First-principles data

DFT-r2SCAN predicts that SnGe2SeTe2 [Immm] has an a of 4.235 Å, a unit cell dimension b of 5.979 Å, a c of 12.71 Å, a ρ_calc of 6.171 g/cm^3 and a ⟨d_NN⟩ of 2.938 Å.
DFT-r2SCAN gives monoclinic HfZrGa2 [C2] an a of 20.27 Å, a unit cell dimension b of 5.442 Å, a c of 5.442 Å, a ρ_calc of 9.054 g/cm^3, a ⟨d_NN⟩ of 2.655 Å and a β (conventional cell) of 90.00 °.
DFT-r2SCAN predicts that hexagonal Zr6SiP2 [P-62m] has an a of 7.184 Å, a c of 3.838 Å, a ρ_calc of 6.171 g/cm^3 and a ⟨d_NN⟩ of 2.750 Å.
DFT-PBEsol predicts that rhombohedral CaAu4In2Sn [R-3m] has an a of 4.788 Å, a c of 25.20 Å, a ρ_calc of 11.72 g/cm^3 and a ⟨d_NN⟩ of 2.909 Å.
DFT-r2SCAN predicts that tetragonal Rh4CuZnGa2 [P4/mmm] (P4/mmm ordering, 33% unlike pairs) has an a of 4.220 Å, a c of 5.965 Å, a ρ_calc of 10.63 g/cm^3 and a ⟨d_NN⟩ of 2.577 Å.
DFT-HSE06 gives rhombohedral InGa3Al3As7 [R3m] (biaxial ε_∥ = -1.5%, (0001) plane) an a of 3.998 Å, a c of 70.26 Å, a ρ_calc of 4.760 g/cm^3, a ⟨d_NN⟩ of 2.458 Å, a distance from indium to the closest atom in its first coordination shell of 2.548 Å and a maximum distance from In to its first-shell neighbors of 2.628 Å.
DFT-PBEsol predicts that K2MnCl4Br2 [I4/mmm] (+2.4% uniaxial strain along [001]) has an a of 6.863 Å, a c of 10.05 Å, a ρ_calc of 3.050 g/cm^3, a ⟨d_NN⟩ of 2.555 Å, a distance from bromine to the closest atom in its first coordination shell of 2.443 Å and a maximum distance from Br to its first-shell neighbors of 2.443 Å.
DFT-HSE06 gives rhombohedral In4Al3P5As2 [R3m] an a of 4.079 Å, a c of 70.08 Å, a ρ_calc of 4.168 g/cm^3, a ⟨d_NN⟩ of 2.454 Å, a distance from phosphorus to the closest atom in its first coordination shell of 2.358 Å and a maximum distance from P to its first-shell neighbors of 2.562 Å.
DFT-r2SCAN predicts that monoclinic RhZn2Ga [P2_1/m] (biaxial ε_∥ = -1%, (001) plane) has an a of 5.145 Å, a unit cell dimension b of 4.092 Å, a c of 5.341 Å, a ρ_calc of 9.085 g/cm^3, a ⟨d_NN⟩ of 2.488 Å and a distance from zinc to the closest atom in its first coordination shell of 2.411 Å.
DFT-r2SCAN predicts that trigonal Ba3HfTiMnO9 [P3m1] has an a of 5.676 Å, a c of 6.961 Å, a ρ_calc of 7.160 g/cm^3 and a ⟨d_NN⟩ of 2.134 Å.
DFT-r2SCAN gives tetragonal CaAg2Ge2 [I4/mmm] (biaxial ε_∥ = +4.5%, (001) plane) an a of 4.513 Å, a c of 10.46 Å, a ρ_calc of 6.251 g/cm^3, a ⟨d_NN⟩ of 2.711 Å, a distance from calcium to the closest atom in its first coordination shell of 3.411 Å and a maximum distance from Ca to its first-shell neighbors of 3.454 Å. In the lab, unstrained CaAg2Ge2 (ThCr2Si2 type, I4/mmm) shows a = 4.33, c = 10.93 Å.
r²SCAN+D3(BJ) predicts that trigonal VWS3Se [P3m1] has an a of 3.204 Å, a c of 24.70 Å, a ρ_calc of 6.200 g/cm^3, a ⟨d_NN⟩ of 2.402 Å, a distance from sulfur to the closest atom in its first coordination shell of 2.361 Å and a maximum distance from S to its first-shell neighbors of 2.404 Å.